Calculations on the Mg_In–V_In complex in bixbyite indium sesquioxide (at In sites with 6 O neighbors (average 2.18 Å) and 6 O neighbors (average 2.19 Å), spin moment 2 μB in the 0 charge state and 1 μB in the -1 charge state) with HISS (remark: one vibration describes it poorly; such values missed their lab check) yield a Huang Rhys factor (charge 0, from the geometry of charge -1) of 55, an effective phonon energy (charge 0, along the 0/-1 configuration coordinate) of 25 meV, a Huang Rhys factor (charge -1, from the geometry of charge 0) of 63 and an effective phonon energy (charge -1, along the 0/-1 configuration coordinate) of 30 meV.
Calculations on a Si_B center in hexagonal boron nitride (spin magnetic moments of 0 and 1 μB in charge states +1 and 0, respectively) with HSE06 hybrid DFT (remark: one vibration describes it poorly; from an extrapolated curve; such values missed their lab check) yield a Huang Rhys factor (charge 0, from the geometry of charge +1) of 84.
Calculations on a F_O center in zircon-type hafnium orthosilicate (spin magnetic moments of 0 and 1 μB in charge states +1 and 0, respectively) with r2SCAN meta-GGA (remark: one charge is never the lowest (negative U); one vibration describes it poorly; such values missed their lab check) yield a Huang Rhys factor (charge +1, from the geometry of charge 0) of 51, an effective phonon energy (charge +1, along the +1/0 configuration coordinate) of 60 meV, an effective phonon energy (charge 0, along the +1/0 configuration coordinate) of 40 meV and an emission width at 0 K (hole capture at charge 0) of 0.63 eV.
Calculations on Sb on La's site in hexagonal La2O3 [P-3m1] (net spin 0 μB at charge +2 and 1 μB at charge +1, in a metastable form at charge +1) with DD-r2SCAN (remark: one charge is never the lowest (negative U); one vibration describes it poorly; such values missed their lab check) yield a Huang Rhys factor (charge +2, from the geometry of charge +1) of 63, an effective phonon energy (charge +2, along the +2/+1 configuration coordinate) of 40 meV, a Huang Rhys factor (charge +1, from the geometry of charge +2) of 69, an effective phonon energy (charge +1, along the +2/+1 configuration coordinate) of 22 meV and an emission width at 0 K (electron capture at charge +2) of 0.36 eV.
Calculations on the Ge_Si–H_i complex in beta-silicon nitride (spin magnetic moments of 0 and 1 μB in charge states +1 and 0, respectively) with r2SCAN meta-GGA (remark: it has rearranged away from the named sites; one charge is never the lowest (negative U); one vibration describes it poorly; such values missed their lab check) yield a Huang Rhys factor (charge +1, from the geometry of charge 0) of 65, an effective phonon energy (charge +1, along the +1/0 configuration coordinate) of 44 meV and an effective phonon energy (charge 0, along the +1/0 configuration coordinate) of 41 meV.
With r2SCAN meta-GGA, we obtain for a Ta_i center in corundum (aluminium oxide) (spin magnetic moments of 1 and 0 μB in charge states +4 and +3, respectively) (remark: the same atoms are lower as another defect; an unsure charge correction; one vibration describes it poorly; such values missed their lab check) a Huang Rhys factor (charge +4, from the geometry of charge +3) of 33, an effective phonon energy (charge +4, along the +4/+3 configuration coordinate) of 33 meV, a Huang Rhys factor (charge +3, from the geometry of charge +4) of 43, an effective phonon energy (charge +3, along the +4/+3 configuration coordinate) of 51 meV, an emission width at 0 K (electron capture at charge +4) of 0.59 eV and an emission width at 0 K (hole capture at charge +3) of 0.59 eV.
Calculations on B on Be's site in wurtzite BeO [P63mc] (net spin 0 μB at charge -3 and 1 μB at charge -4, in a metastable form at charge -4) with HSE06 hybrid DFT (remark: the same atoms are lower as another defect; an unsure charge correction; one vibration describes it poorly; such values missed their lab check) yield a Huang Rhys factor (charge -3, from the geometry of charge -4) of 31, an effective phonon energy (charge -3, along the -3/-4 configuration coordinate) of 66 meV, a Huang Rhys factor (charge -4, from the geometry of charge -3) of 32, an effective phonon energy (charge -4, along the -3/-4 configuration coordinate) of 53 meV and an emission width at 0 K (hole capture at charge -4) of 0.75 eV.
With r2SCAN meta-GGA, we obtain for the P_Ge–V_Ge complex in zinc blende SiGe (chemically ordered alloy, total spin moment of 1 μ_B in the 0 charge state and 0 μ_B in the -1 charge state) (remark: the same atoms are lower as another defect; it has rearranged away from the named sites; a lower electronic state was found; one vibration describes it poorly; from an extrapolated curve; such values missed their lab check) a Huang Rhys factor (charge 0, from the geometry of charge -1) of 20.
Calculations on the F_O–In_Hf complex in monoclinic hafnium dioxide [P21/c, #14] (O site surrounded by 3 Hf atoms averaging 2.08 Å away, m_tot(q = -1) = 1 μB, m_tot(q = -2) = 0 μB) with HISS (remark: one charge is never the lowest (negative U); it has rearranged away from the named sites; one vibration describes it poorly; such values missed their lab check) yield a Huang Rhys factor (charge -1, from the geometry of charge -2) of 97, an effective phonon energy (charge -1, along the -1/-2 configuration coordinate) of 22 meV and an effective phonon energy (charge -2, along the -1/-2 configuration coordinate) of 25 meV.
With DD-r2SCAN, we obtain for a Cl_P center in 3C-gallium(III) phosphide (spin magnetic moments of 1 and 0 μB in charge states +1 and 0, respectively) (remark: one charge is never the lowest (negative U); one vibration describes it poorly; from an extrapolated curve; such values missed their lab check) a Huang Rhys factor (charge +1, from the geometry of charge 0) of 110.
Calculations on the Ge_Si–Si_i complex in diamond cubic silicon [Fd-3m, #227] (spin-polarized, total moment 1 μB at charge state +1 and 0 μB at charge state 0, not the lowest-energy structure but a metastable one at charge state +1) with r2SCAN meta-GGA (remark: it has rearranged away from the named sites; one charge is never the lowest (negative U); one vibration describes it poorly; such values missed their lab check) yield a Huang Rhys factor (charge +1, from the geometry of charge 0) of 24, an effective phonon energy (charge +1, along the +1/0 configuration coordinate) of 10 meV, a Huang Rhys factor (charge 0, from the geometry of charge +1) of 23, an effective phonon energy (charge 0, along the +1/0 configuration coordinate) of 14 meV and an emission width at 0 K (electron capture at charge +1) of 0.11 eV.
Calculations on the F_O–S_O complex in alpha-quartz silicon dioxide (spin-polarized, total moment 1 μB at charge state 0 and 0 μB at charge state -1, not the lowest-energy structure but a metastable one at charge state 0) with HSE06 hybrid DFT (remark: it has rearranged away from the named sites; one charge is never the lowest (negative U); one vibration describes it poorly; such values missed their lab check) yield a Huang Rhys factor (charge 0, from the geometry of charge -1) of 77, an effective phonon energy (charge 0, along the 0/-1 configuration coordinate) of 20 meV, a Huang Rhys factor (charge -1, from the geometry of charge 0) of 99, an effective phonon energy (charge -1, along the 0/-1 configuration coordinate) of 31 meV and an emission width at 0 K (hole capture at charge -1) of 0.51 eV.
Calculations on F on O's site in alpha-quartz GeO2 [P3121] (net spin 0 μB at charge +1 and 1 μB at charge 0) with DD-r2SCAN (remark: one charge is never the lowest (negative U); one vibration describes it poorly; from an extrapolated curve; such values missed their lab check) yield a Huang Rhys factor (charge 0, from the geometry of charge +1) of 96.
With HISS, we obtain for a S_O center in monoclinic gallia (O site surrounded by 3 Ga atoms averaging 1.91 Å away, m_tot(q = +2) = 0 μB, m_tot(q = +1) = 1 μB) (remark: a lower electronic state was found; one charge is never the lowest (negative U); one vibration describes it poorly; from an extrapolated curve; such values missed their lab check) a Huang Rhys factor (charge +1, from the geometry of charge +2) of 74.
Calculations on a H_i center in fluorite calcium fluoride (spin magnetic moments of 0 and 1 μB in charge states +1 and 0, respectively) with HISS (remark: one charge is never the lowest (negative U); one vibration describes it poorly; from an extrapolated curve; such values missed their lab check) yield a Huang Rhys factor (charge 0, from the geometry of charge +1) of 170.
With DD-r2SCAN, we obtain for an As_O center in wurtzite zinc(II) oxide [P63mc, #186] (spin-polarized, total moment 0 μB at charge state +5 and 1 μB at charge state +4, not the lowest-energy structure but a metastable one at charge state +5) (remark: it has rearranged away from the named sites; one charge is never the lowest (negative U); the same atoms are lower as another defect; an unsure charge correction; one vibration describes it poorly; such values missed their lab check) a Huang Rhys factor (charge +5, from the geometry of charge +4) of 60, an effective phonon energy (charge +5, along the +5/+4 configuration coordinate) of 38 meV and an effective phonon energy (charge +4, along the +5/+4 configuration coordinate) of 17 meV.
With r2SCAN meta-GGA, we obtain for a N_O center in HZO [Pc, #7] (at an O site coordinated by 2 Hf and 1 Zr (mean distance 2.11 Å), magnetic moment 0 μB in charge state +1 and 1 μB in charge state 0) (remark: a lower electronic state was found; one charge is never the lowest (negative U); one vibration describes it poorly; from an extrapolated curve; such values missed their lab check) a Huang Rhys factor (charge 0, from the geometry of charge +1) of 110.
With DD-r2SCAN, we obtain for a Cd_Zr center in m-zirconium oxide (spin magnetic moments of 0 and 1 μB in charge states 0 and -1, respectively) (remark: a lower electronic state was found; one charge is never the lowest (negative U); one vibration describes it poorly; such values missed their lab check) a Huang Rhys factor (charge 0, from the geometry of charge -1) of 30, an effective phonon energy (charge 0, along the 0/-1 configuration coordinate) of 86 meV and an effective phonon energy (charge -1, along the 0/-1 configuration coordinate) of 30 meV.
Calculations on a Ni_Y center in cubic yttrium(III) oxide (Y sublattice position coordinated by 6 O atoms, mean separation 2.28 Å, total spin magnetization 2 μB (charge state -1), 1 μB (charge state -2), metastable state of the -2 defect) with HSE06 hybrid DFT (remark: one vibration describes it poorly; from an extrapolated curve; such values missed their lab check) yield a Huang Rhys factor (charge -2, from the geometry of charge -1) of 81.
With DD-r2SCAN, we obtain for a S_Zn center in zinc blende ZnS [F-43m, #216] (spin magnetic moments of 0 and 1 μB in charge states 0 and -1, respectively) (remark: a lower electronic state was found; one vibration describes it poorly; such values missed their lab check) a Huang Rhys factor (charge 0, from the geometry of charge -1) of 52, an effective phonon energy (charge 0, along the 0/-1 configuration coordinate) of 18 meV, a Huang Rhys factor (charge -1, from the geometry of charge 0) of 78, an effective phonon energy (charge -1, along the 0/-1 configuration coordinate) of 16 meV and an emission width at 0 K (hole capture at charge -1) of 0.24 eV.